beta1-trinickel silicide, neutral antisite Si on the Ni sublattice (SiNi), 32-atom supercell, Si-rich conditions by LDA (remark: doubtful: it includes the strain energy of another functional's geometry) => energy of formation -0.5 eV
spinel Rh₂MnO₄, neutral antisite Rh on the Mn sublattice (RhMn), 28-atom supercell, elemental reference states by r2SCAN => energy of formation 3.9 eV
Pt-Cu-Al compound PtCuAl₃ (space group P3m1), neutral Pt vacancy (VPt), biaxially strained by +2% in the (0001) plane, supercell of 45 atoms, pure-element chemical potentials by PET-OMat-S (machine-learned potential) => energy of formation 3.4 eV
MoTiSe₂Te₂ (space group P3m1), neutral antisite Se on the Mo sublattice (SeMo), 24-atom supercell, elemental reference states by PET-OMAD-S (machine-learned potential) (remark: doubtful: it includes the strain energy of another functional's geometry) => energy of formation 3.6 eV
Ga₃In₅Se₅S₃ (space group P1), neutral Ga vacancy (VGa) (site 1 of 3), 32-atom supercell, elemental reference states by PET-OMat-S+D3(BJ) (machine-learned potential) => energy of formation 2.3 eV
ordered Hf₀.₇₅Zr₀.₂₅O₂ (space group Pmm2), neutral Zr self-interstitial (Zrᵢ), 24-atom supercell, elemental reference states by MACE-MPA-0 (machine-learned potential) => energy of formation 4.9 eV
Cu2AlGaO4 (space group P-3m1), neutral Al vacancy, 32-atom cell, from the pure elements by PBEsol => energy of formation 9.6 eV
Au-Cd compound Au₃Cd (space group Pm3̄m), neutral Cd vacancy (VCd), 32-atom supercell, Cd-rich conditions by PBE (remark: doubtful) => energy of formation 0.8 eV
ThB₆ (thorium hexaboride) (space group Pm3̄m), neutral B vacancy (VB), 28-atom supercell, B-rich conditions by r2SCAN (remark: doubtful) => energy of formation 1.8 eV
ordered Ge₀.₇₅Si₀.₂₅O₂ (space group Immm), neutral O vacancy (VO) (site 2 of 3), 36-atom supercell, elemental reference states by PBE => energy of formation 4.3 eV
MoWS₂Te₂ (space group P3m1), neutral S vacancy (VS) (next to 3 Mo), 24-atom supercell, elemental reference states by SevenNet-l3i5 (machine-learned potential) (remark: doubtful: it includes the strain energy of another functional's geometry) => energy of formation 2.9 eV
Al₃Ga₂As₃Sb₂ (space group Cm), neutral As vacancy (VAs) (site 3 of 3), 30-atom supercell, elemental reference states by r2SCAN (remark: doubtful: it includes the strain energy of another functional's geometry) => energy of formation 3.4 eV
BaIr₂P₂ (barium iridium phosphide) (space group I4/mmm), neutral P vacancy (VP), 25-atom supercell, elemental reference states by PBEsol => energy of formation 2.2 eV
LiAl₅O₈ (lithium aluminum oxide) (space group Pmna), neutral Al vacancy (VAl) (site 3 of 3), 28-atom supercell, elemental reference states by PBE (remark: doubtful: it includes the strain energy of another functional's geometry) => energy of formation 11.8 eV
NiAs-type CuSn (space group P6₃/mmc), neutral Cu vacancy (VCu), 32-atom supercell, Cu-rich conditions by PBEsol => energy of formation 0.5 eV
ZrTa₅C₆ (zirconium tantalum carbide) (space group P3̄m1), neutral Zr vacancy (VZr), 48-atom supercell, elemental reference states by SevenNet-l3i5 (machine-learned potential) => energy of formation 5.4 eV
TaMoSe₄ (tantalum molybdenum selenide) (space group P6̄m2), neutral antisite Mo on the Se sublattice (MoSe) (next to 3 Ta), 24-atom supercell, elemental reference states by PBE (remark: doubtful: it includes the strain energy of another functional's geometry) => energy of formation 3.7 eV
rock-salt tantalum carbide (space group Fm3̄m), neutral Ta vacancy (VTa), 32-atom supercell, Ta-rich conditions by PET-OMAD-S (machine-learned potential) => energy of formation 4.1 eV
GeO₂ (germanium dioxide) (space group P4₃2₁2), neutral O vacancy (VO), 24-atom supercell, O-rich conditions by PBE => energy of formation 2.9 eV
Cu₂CdTiS₄ (copper cadmium titanium sulfide) (space group I4̄2m), neutral Ti self-interstitial (Tiᵢ), 32-atom supercell, elemental reference states by r2SCAN (remark: doubtful: it includes the strain energy of another functional's geometry) => energy of formation 0.6 eV
Ti₂CoNiSi₈ (titanium cobalt nickel silicide) (space group Cmmm), neutral antisite Si on the Ti sublattice (SiTi), 24-atom supercell, elemental reference states by LDA (remark: doubtful: it includes the strain energy of another functional's geometry) => energy of formation 3.6 eV
GaBBi2 (space group P3m1), neutral Ga interstitial, 36-atom cell, from the pure elements by r2SCAN (remark: doubtful: it includes the strain energy of another functional's geometry) => energy of formation 1.5 eV
ZrGeTe₄ (space group Cmc2₁), neutral Zr vacancy (VZr), 36-atom supercell, elemental reference states by PBEsol (remark: doubtful: it includes the strain energy of another functional's geometry) => energy of formation 4.7 eV
CoNiSi₄ (cobalt nickel silicide) (space group R3̄m), neutral Si vacancy (VSi) (4-fold site), 24-atom supercell, elemental reference states by SevenNet-l3i5 (machine-learned potential) => energy of formation 1.2 eV
ordered Zr₀.₂₅Ti₀.₇₅O₂ (space group P2/m), neutral O vacancy (VO) (site 2 of 4), 48-atom supercell, elemental reference states by r2SCAN (remark: doubtful) => energy of formation 5.1 eV
ordered Si₀.₁₂₅Ge₀.₈₇₅ (space group P3m1), neutral Ge vacancy (VGe) (site 3 of 7), 72-atom supercell, Si-rich conditions by PET-OMat-S (machine-learned potential) => energy of formation 2.6 eV
MoWSe₃Te (space group P3m1), neutral antisite W on the Se sublattice (WSe) (site 3 of 3), 24-atom supercell, elemental reference states by rev-vdW-DF2 => energy of formation 5.6 eV
ordered Al₀.₂₅In₀.₇₅P (space group P4̄3m), neutral antisite Al on the In sublattice (AlIn), 32-atom supercell, elemental reference states by r2SCAN => energy of formation -0.7 eV
In3P2Sb (space group P3m1), neutral P-on-In antisite (next to 4 P), 24-atom cell, from the pure elements by PBE+D3(BJ) => energy of formation 2.0 eV
YTaO₄ (yttrium tantalate) (space group I4̄m2), neutral O vacancy (VO) (next to 2 Ta), 30-atom supercell, elemental reference states by optB88-vdW (remark: doubtful: it includes the strain energy of another functional's geometry) => energy of formation 6.8 eV
dhcp aluminum, neutral vacancy (VAl) (site 2 of 2), 48-atom supercell, elemental reference states by r2SCAN+rVV10 (remark: doubtful: it includes the strain energy of another functional's geometry) => energy of formation 0.8 eV
Pb₃S₂Se (space group P3̄m1), neutral antisite S on the Se sublattice (SSe), 36-atom supercell, elemental reference states by PBEsol (remark: doubtful) => energy of formation 0.0 eV